Computed values

[transition-state theory on rev-vdW-DF2//r²SCAN+rVV10] clean Cu(111), reaction Ru(EtCp)2 → Ru(EtCp)* + EtCp* (Ru(EtCp)2 = bis(ethylcyclopentadienyl)ruthenium) at a full inhibitor layer of methanesulfonic acid (bound by MeSO3H → CH3SO3* + ½ H2; 5.4 per nm²), less one molecule per cell,, surface cell area 1.48 nm², p = 10 Pa (remark: not checked against measurements; a surface atom is drawn up, over an unknown barrier; from a constrained structure, not a true saddle; the final products' energy is unknown; the inhibitors move aside, over an unknown barrier; the reference layer relaxed to a lower form; with estimated vibrations): log10(r_net / s⁻¹) per site at 150 °C, competing reactions neglected = -24.7, log10(r_net / s⁻¹) per site at 250 °C, competing reactions neglected = -20.1, log10(r_net / s⁻¹) per site at 350 °C, competing reactions neglected = -17.0
[transition-state theory on r²SCAN+rVV10] amorphous SiO2 with 4.1 OH per nm², reaction O-H* + MoO2Cl2 → O-MoO2Cl* + HCl at a full inhibitor layer of 2,2,6,6-tetramethyl-3,5-heptanedione (enol) (bound by Hthd + OH* → C11H19O2* + H2O; 1.4 per nm²), less one molecule per cell,, 1.45 nm² cell, gas at 10 Pa (remark: not checked against measurements; one patch of a glass that a learned potential made; the slab has a lower form; with estimated vibrations): log10(r_net / s⁻¹) per site at 250 °C, competing reactions neglected = 3.4, log10(r_net / s⁻¹) per site at 400 °C, competing reactions neglected = 2.5, log10(r_net / s⁻¹) per site at 550 °C, competing reactions neglected = 1.9
[transition-state theory on HSE06-D3(BJ)//r²SCAN+rVV10] amorphous Al2O3 with 7.2 OH per 100 Å² of surface, reaction O-[C4H12NSi]* + MoOCl4 → O-MoOCl3* + [C4H12NSi]Cl at a full inhibitor layer of bis(dimethylamino)dimethylsilane (bound by SiMe2(NMe2)2 + H* → SiC4H12N* + C2H7N; 1.8 per nm²), less one molecule per cell,, surface cell area 1.11 nm², p = 10 Pa (remark: not checked against measurements; an unconfirmed saddle; one patch of a glass that a learned potential made; other bonds change too; the slab has a lower form; with estimated vibrations): log10(r_net / s⁻¹) per site at 250 °C, competing reactions neglected = 4.0, log10(r_net / s⁻¹) per site at 400 °C, competing reactions neglected = 3.3, log10(r_net / s⁻¹) per site at 550 °C, competing reactions neglected = 2.5
[transition-state theory on optB88-vdW//r²SCAN+rVV10] amorphous Si3N4 with surface densities of 4.3 NH2 and 4.3 NH per nm², reaction N-H* + Hf(NEtMe)4 → N-Hf(NEtMe)3* + HNEtMe (Hf(NEtMe)4 = tetrakis(ethylmethylamido)hafnium), surface cell area 2.33 nm², p = 10 Pa (remark: r2SCAN+rVV10 missed its lab check on sticking probabilities; its edge-sharing tetrahedra may be unusually reactive; one patch of a glass that a learned potential made; the slab has a lower form): log10(r_net / s⁻¹) per site at 150 °C, competing reactions neglected = 4.1, log10(r_net / s⁻¹) per site at 250 °C, competing reactions neglected = 3.8, log10(r_net / s⁻¹) per site at 350 °C, competing reactions neglected = 2.7, log10(r_net / s⁻¹) per site at 450 °C, competing reactions neglected = 1.7
[transition-state theory on r²SCAN+rVV10] clean W(110), reaction [C2H5O]* + MoCl5 → Cl* + [C2H5O]MoCl4 at a full inhibitor layer of ethanol (bound by EtOH → C2H5O* + ½ H2; 6.7 per nm²), surface cell area 1.48 nm², p = 10 Pa (remark: not checked against measurements; a lower path may exist; each molecule is taken to wait as the bound ion; from a constrained structure, not a true saddle; other bonds change too; the adsorbed precursor is ionized, so this holds only at about one per cell; the separated products may be too high; with estimated vibrations): log10(r_net / s⁻¹) per site at 250 °C, competing reactions neglected = -0.6, log10(r_net / s⁻¹) per site at 400 °C, competing reactions neglected = 2.1, log10(r_net / s⁻¹) per site at 550 °C, competing reactions neglected = 3.1
[transition-state theory on rev-vdW-DF2//r²SCAN+rVV10] clean Ru(0001), reaction Ru(acac)2(CO)2 → Ru(acac)2(CO)* + CO* (Ru(acac)2(CO)2 = bis(acetylacetonato)dicarbonylruthenium) at a full inhibitor layer of aniline (bound by aniline → C6H6N* + ½ H2; 1.9 per nm²), less one molecule per cell,, surface cell area 1.57 nm², p = 10 Pa (remark: not checked against measurements; with estimated vibrations): log10(r_net / s⁻¹) per site at 150 °C, competing reactions neglected = 4.1, log10(r_net / s⁻¹) per site at 250 °C, competing reactions neglected = 4.1, log10(r_net / s⁻¹) per site at 350 °C, competing reactions neglected = 3.9
[transition-state theory on optB88-vdW//r²SCAN+rVV10] amorphous TiO2 with 4.1 OH per 100 Å² of surface, reaction O-H* + Hf(NMe2)4 → O-Hf(NMe2)3* + HNMe2 (Hf(NMe2)4 = tetrakis(dimethylamido)hafnium) at a full inhibitor layer of ethanol (bound by EtOH + OH* → C2H5O* + H2O; 4.1 per nm²), less one molecule per cell,, surface cell area 1.46 nm², p = 10 Pa (remark: not checked against measurements; one patch of a glass that a learned potential made; with estimated vibrations): log10(r_net / s⁻¹) per site at 150 °C, competing reactions neglected = -2.2, log10(r_net / s⁻¹) per site at 250 °C, competing reactions neglected = -1.0, log10(r_net / s⁻¹) per site at 350 °C, competing reactions neglected = -1.8
[transition-state theory on HSE06-D3(BJ)//r²SCAN+rVV10] amorphous HfO2 with 6.7 OH per 100 Å² of surface, reaction O-H* + HfCp(NMe2)3 → O-Hf(C5H5)(NMe2)2* + HNMe2 (HfCp(NMe2)3 = (cyclopentadienyl)tris(dimethylamido)hafnium) at a full inhibitor layer of pyrrole (bound by pyrrole + OH* → C4H4N* + H2O; 3.3 per nm²), surface cell area 1.19 nm², p = 10 Pa (remark: not checked against measurements; a surface atom is drawn up, over an unknown barrier; one patch of a glass that a learned potential made; other bonds change too; with estimated vibrations): log10(r_net / s⁻¹) per site at 150 °C, competing reactions neglected = -14.3, log10(r_net / s⁻¹) per site at 250 °C, competing reactions neglected = -12.9, log10(r_net / s⁻¹) per site at 350 °C, competing reactions neglected = -12.0
[transition-state theory on rev-vdW-DF2//r²SCAN+rVV10] clean Co(0001), reaction aniline → NHPh* + H* (by N-H scission), surface cell area 0.84 nm², p = 10 Pa (remark: this method missed its lab check on sticking probabilities; assumes that the H is carried off): log10(r_net / s⁻¹) per site at 150 °C, competing reactions neglected = 4.4, log10(r_net / s⁻¹) per site at 250 °C, competing reactions neglected = 4.4, log10(r_net / s⁻¹) per site at 350 °C, competing reactions neglected = 4.3, log10(r_net / s⁻¹) per site at 450 °C, competing reactions neglected = 4.3
[transition-state theory on r²SCAN+rVV10] TiN (100), bare, reaction [C6H18NSi2]* + MoO2Cl2 → Cl* + [C6H18NSi2]MoO2Cl* at a full inhibitor layer of hexamethyldisilazane (bound by SiMe3(NHSiMe3) → Si2C6H18N* + ½ H2; 1.7 per nm²), surface cell area 1.78 nm², p = 10 Pa (remark: not checked against measurements; a lower path may exist; from a constrained structure, not a true saddle; in the adsorbed product the ligand only bridges to the surface; its electronic state is in doubt; the top may be a constrained point on the way into the layer; with estimated vibrations): log10(r_net / s⁻¹) per site at 250 °C, competing reactions neglected = -17.3, log10(r_net / s⁻¹) per site at 400 °C, competing reactions neglected = -10.5, log10(r_net / s⁻¹) per site at 550 °C, competing reactions neglected = -6.1
[transition-state theory on rev-vdW-DF2//r²SCAN+rVV10] amorphous MoO3, OH coverage 4.1 nm⁻² (native MoOx model), reaction O-H* + HfCpCl3 → O-Hf(C5H5)Cl2* + HCl (HfCpCl3 = trichloro(cyclopentadienyl)hafnium), surface cell area 1.46 nm², p = 10 Pa (remark: this method missed its lab check on sticking probabilities; one patch of a glass that a learned potential made): log10(r_net / s⁻¹) per site at 150 °C, competing reactions neglected = 1.2, log10(r_net / s⁻¹) per site at 250 °C, competing reactions neglected = 1.1, log10(r_net / s⁻¹) per site at 350 °C, competing reactions neglected = 0.9, log10(r_net / s⁻¹) per site at 450 °C, competing reactions neglected = 0.7
[transition-state theory on HSE06-D3(BJ)//r²SCAN+rVV10] hydroxylated monoclinic ZrO2(-111), with 4.5 bridging OH per nm², reaction O-H* + Hf(NMe2)4 → O-Hf(NMe2)3* + HNMe2 (Hf(NMe2)4 = tetrakis(dimethylamido)hafnium) at a full inhibitor layer of butanal (bound by butanal + H* → C4H9O*; 3.0 per nm²), less one molecule per cell,, 1.33 nm² cell, gas at 10 Pa (remark: not checked against measurements; an unconfirmed saddle; the separated products may be too high; with estimated vibrations): log10(r_net / s⁻¹) per site at 150 °C, competing reactions neglected = 4.1, log10(r_net / s⁻¹) per site at 250 °C, competing reactions neglected = 4.1, log10(r_net / s⁻¹) per site at 350 °C, competing reactions neglected = 4.0